First-principles data

compound, system, theory, remark, result
amorphous Si3N4 with 4.3 NH2 and 4.3 NH per nm², "reaction [C11H19O2]* + Ru(tmm)(CO)3 → [C11H19O2]Ru(tmm)(CO)2* + CO (Ru(tmm)(CO)3 = tricarbonyl(trimethylenemethane)ruthenium) at a full inhibitor layer of 2,2,6,6-tetramethyl-3,5-heptanedione (enol) (bound by Hthd + NH2* → C11H19O2* + NH3; 1.7 per nm²), 1.16 nm² cell, gas at 10 Pa", transition-state theory on rev-vdW-DF2//r2SCAN+rVV10, not checked against measurements; an unconfirmed saddle; its edge-sharing tetrahedra may be unusually reactive; one patch of a glass that a learned potential made; the slab has a lower form; with estimated vibrations, "log10 of the net rate per site in s⁻¹ at 150 °C, for this reaction in the absence of competing ones -26.3; log10 of the net rate per site in s⁻¹ at 250 °C, for this reaction in the absence of competing ones -21.3; log10 of the net rate per site in s⁻¹ at 350 °C, for this reaction in the absence of competing ones -17.9"
"methylated amorphous SiO2 as a model for SiOCH, with 2.8 Si–CH3 nm⁻² and 1.4 OH nm⁻²", "reaction SiMe3(NHSiMe3) → hmds* + H* (by N-H scission, opening one of the surface's Si-O bonds; SiMe3(NHSiMe3) = hexamethyldisilazane), supercell area 1.45 nm², p_gas = 10 Pa", transition-state theory on optB88-vdW//r2SCAN+rVV10, "r2SCAN+rVV10 missed its lab check on sticking probabilities; a higher saddle may lie on the way; one patch of a glass that a learned potential made; the product can fall back, so it assumes a further step that takes 1 s; the saddle may be that of another motion; the slab may have a lower form; with estimated vibrations", "log10 of the net rate per site in s⁻¹ at 150 °C, for this reaction in the absence of competing ones -26.4; log10 of the net rate per site in s⁻¹ at 250 °C, for this reaction in the absence of competing ones -24.4; log10 of the net rate per site in s⁻¹ at 350 °C, for this reaction in the absence of competing ones -23.1; log10 of the net rate per site in s⁻¹ at 450 °C, for this reaction in the absence of competing ones -22.1"
pristine W(110), "reaction HfCpCl3 → C5H4Cl3Hf* + H* (by C-H scission; HfCpCl3 = trichloro(cyclopentadienyl)hafnium) at a full inhibitor layer of bis(dimethylamino)dimethylsilane (bound by SiMe2(NMe2)2 → SiC4H12N* + C2H6N*; 1.3 per nm²), supercell area 1.48 nm², p_gas = 10 Pa", transition-state theory on optB88-vdW//r2SCAN+rVV10, "not checked against measurements; assumes that the H is carried off; the inhibitors move aside, over an unknown barrier; with estimated vibrations", "log10 of the net rate per site in s⁻¹ at 150 °C, for this reaction in the absence of competing ones -12.6; log10 of the net rate per site in s⁻¹ at 250 °C, for this reaction in the absence of competing ones -10.5; log10 of the net rate per site in s⁻¹ at 350 °C, for this reaction in the absence of competing ones -9.1"
amorphous HfO2 with 6.7×10¹⁴ OH/cm², "reaction O-H* + HfCpCl3 → O-Hf(C5H5)Cl2* + HCl (HfCpCl3 = trichloro(cyclopentadienyl)hafnium), supercell area 1.19 nm², p_gas = 10 Pa", transition-state theory on ωB97M-V//r2SCAN+rVV10, "r2SCAN+rVV10 missed its lab check on sticking probabilities; from a constrained structure, not a true saddle; one patch of a glass that a learned potential made; with estimated vibrations", "log10 of the net rate per site in s⁻¹ at 150 °C, for this reaction in the absence of competing ones -3.3; log10 of the net rate per site in s⁻¹ at 250 °C, for this reaction in the absence of competing ones -0.3; log10 of the net rate per site in s⁻¹ at 350 °C, for this reaction in the absence of competing ones 1.8; log10 of the net rate per site in s⁻¹ at 450 °C, for this reaction in the absence of competing ones 3.2"
bare Ru(0001), "reaction Hf(OtBu)4 → C16H35HfO4* + H* (by C-H scission; Hf(OtBu)4 = tetrakis(tert-butoxo)hafnium) at a full inhibitor layer of butylphosphonic acid (bound by BuPO3H2 → PC4H10O3* + ½ H2; 5.7 per nm²), 1.57 nm² cell, gas at 10 Pa", transition-state theory on optB88-vdW//r2SCAN+rVV10, "not checked against measurements; a surface atom is drawn up, over an unknown barrier; from a constrained structure, not a true saddle; its electronic state is in doubt; the final products' energy is unknown; the reference layer relaxed to a lower form; with estimated vibrations", "log10 of the net rate per site in s⁻¹ at 150 °C, for this reaction in the absence of competing ones -96.0; log10 of the net rate per site in s⁻¹ at 250 °C, for this reaction in the absence of competing ones -78.7; log10 of the net rate per site in s⁻¹ at 350 °C, for this reaction in the absence of competing ones -67.0"
amorphous Al2O3 with 7.2×10¹⁴ OH/cm², "reaction [C2H5O]* + MoF6 → F* + [C2H5O]MoF5 at a full inhibitor layer of ethanol (bound by EtOH + OH* → C2H5O* + H2O; 5.4 per nm²), supercell area 1.11 nm², p_gas = 10 Pa", transition-state theory on rev-vdW-DF2//r2SCAN+rVV10, "not checked against measurements; a higher saddle may lie on the way; from a constrained structure, not a true saddle; one patch of a glass that a learned potential made; the slab has a lower form; with estimated vibrations", "log10 of the net rate per site in s⁻¹ at 250 °C, for this reaction in the absence of competing ones -0.5; log10 of the net rate per site in s⁻¹ at 400 °C, for this reaction in the absence of competing ones -0.7; log10 of the net rate per site in s⁻¹ at 550 °C, for this reaction in the absence of competing ones -0.7"